DFT results

According to B3LYP-D4/C-PCM, TS1 for Y–O cleavage by HF in the Y<sub>2</sub>O<sub>3</sub> cluster model YCl<sub>2</sub>(H<sub>2</sub>O)-OY(OH)<sub>2</sub>(H<sub>2</sub>O) in aqueous solution (3 further explicit waters, etchant at 1 mol/L, a path on which the metal first binds the new group; at this point: Y-F forms) has a Y-O distance (bond to the leaving group) of 2.239 Å, a magnitude of the imaginary frequency of 104 cm-1, a Y-F distance (forming bond) of 3.029 Å and an angle between the forming bond and the bond to the leaving group of 76 degrees. According to B3LYP-D4/C-PCM, the second intermediate in the aqueous cleavage of the Y-O bond of Y(OH)2(H2O)-OSi(OH)3 (a cluster model of a silicate of Y) by H3PO4 (3 further explicit waters, etchant at 1 mol/L, a path on which the metal first binds the new group; at this point: with the bond whole and a new group other than water on the metal) has a Y-O distance (bond to the leaving group) of 2.435 Å. At the B3LYP-D4/C-PCM level, the second transition state in the aqueous cleavage of the Y-O bond of Y(OH)F(H2O)-OY(OH)2(H2O) (a cluster model of Y2O3) by HF with H3O⁺ (3 further explicit waters, etchant at 1 mol/L, its parts already together, a path on which the metal first binds the new group; at this point: Y-O breaks) shows a Y-O distance (bond to the leaving group) of 3.196 Å and a magnitude of the imaginary frequency of 121 cm-1. According to B3LYP-D4/C-PCM, the second transition state in the aqueous cleavage of the Y-O bond of Y(OH)2(H2O)-OSi(OH)3 (a cluster model of a silicate of Y) by F⁻ (3 further explicit waters, etchant at 1 mol/L, a path on which the metal first binds the new group; at this point: 2 H transfers) has a Y-O distance (bond to the leaving group) of 2.482 Å and a magnitude of the imaginary frequency of 775 cm-1. According to B3LYP-D4/C-PCM, the first transition state for Y-O bond cleavage by F⁻ in the Y<sub>2</sub>O<sub>3</sub> cluster model YF<sub>2</sub>(H<sub>2</sub>O)-OY(OH)<sub>2</sub>(H<sub>2</sub>O) in water (3 further explicit waters, etchant at 1 mol/L, a path on which the metal first binds the new group; at this point: Y-F forms) has a Y-O distance (bond to the leaving group) of 2.290 Å, a magnitude of the imaginary frequency of 99 cm-1, a Y-F distance (forming bond) of 2.927 Å and an angle between the forming bond and the bond to the leaving group of 75 degrees. At the B3LYP-D4/C-PCM level, the intermediate in the aqueous cleavage of the Y-O bond of YF2(H2O)-OY(OH)2(H2O) (a cluster model of Y2O3) by HF with H3O⁺ (3 further explicit waters, etchant at 1 mol/L, its parts already together, a path on which the metal first binds the new group; at this point: with the bond whole and a new group other than water on the metal) shows a Y-O distance (bond to the leaving group) of 2.312 Å. According to ωB97X-D3(BJ), gaseous YOBr (name: bromooxoyttrium) has a Y-O distance of 1.794 Å, a Y-Br distance of 2.638 Å and a Br-Y-O angle of 122 degrees. According to B3LYP-D4/C-PCM, the first transition state in the aqueous cleavage of the Y-O bond of Y(OH)2(H2O)-OSi(OH)3 (a cluster model of a silicate of Y) by HCl (3 further explicit waters, etchant at 1 mol/L, its parts already together, a path on which the metal first binds the new group; at this point: Y-Cl forms) has a Y-O distance (bond to the leaving group) of 2.172 Å, a magnitude of the imaginary frequency of 49 cm-1, a Y-Cl distance (forming bond) of 3.286 Å and an angle between the forming bond and the bond to the leaving group of 81 degrees.